Simulation summary

At the r2SCAN+rVV10 level, a single Mo adatom on monolayer h-BN under 1.5% of biaxial tension shows a distance to the closest N atom at the energetically most favorable site of 3.01 Å, a vertical adatom height in the most favourable adsorption site, referenced to the clean surface's outermost atom of 2.98 Å, a net atomic charge from Bader analysis at the most stable site of 0.07 e and an absolute Hirshfeld spin moment of the adatom at its most stable site of 5.69 μ_B.
According to r2SCAN+rVV10, an isolated Na adatom on the bare AlN(10-10) surface has an adatom–N bond length (shortest) at the lowest-barrier diffusion transition state of 2.29 Å, a height above the topmost atom of the clean surface at the saddle point of the lowest-barrier hop of 2.13 Å, a net atomic charge from Bader analysis at the saddle of the easiest hop of 0.78 e and a magnitude of the adatom's Hirshfeld magnetic moment (spin only) at the easiest hop's transition state of 0.27 μ_B.